Computed values

Q: What does r2SCAN+rVV10 give for butylamine adsorbed on methylated amorphous SiO2 (a model of SiOCH), with 2.8 Si-CH3 and 1.4 OH per nm² (1.45 nm² cell) (remark: one patch of a glass that a learned potential made; the slab may have a lower form)?
A: The shortest distance from the molecule's N to the surface's H is 1.64 Å, the shortest distance from the molecule's H to the surface's O is 2.20 Å and the net Bader charge of the adsorbed molecule is 0.09 e.